DFT results

- TiCuZnCd (space group Pmmm): MS-B86bl (remark: doubtful) mean Fermi velocity 3.440 10⁵ m/s
- Zr$_{2}$CSn MAX phase: r2SCAN meta-GGA density of states within about 0.2 eV of the Fermi level 0.384 states/eV per atom
- Na2GeSeTe (space group P21/m): HSE06 hybrid DFT calculated band gap 1.27 eV
- ScSI (space group R-3m, rhombohedral): rev-vdW-DF2 formation energy -1.81 eV/atom